First-principles data

RPBE-D3//r2SCAN+rVV10 run on clean InP(110) with adsorbed SF6, coverage 0.68 per nm², reacted: split into SF3 (unbound), 2 × F (on In) and F (on P), 3 S-F bonds opened (remark: the same calculation in r2SCAN+rVV10 missed its lab check; other products may be lower) finished: reactive chemisorption energy, gas-phase reference (negative = exothermic) = -2.80 eV
HSE06-D3//r2SCAN+rVV10 run on N* on a-Al2O3, OH density 7.2 nm⁻², coverage 0.90 per nm², reacted: NH (with H from the surface, on O) (remark: not checked against measurements; one small patch, and a learned potential made the glass; the surface is metastable, as it has a lower form; other products may be lower) finished: reactive chemisorption energy, gas-phase reference (negative = exothermic) = -2.26 eV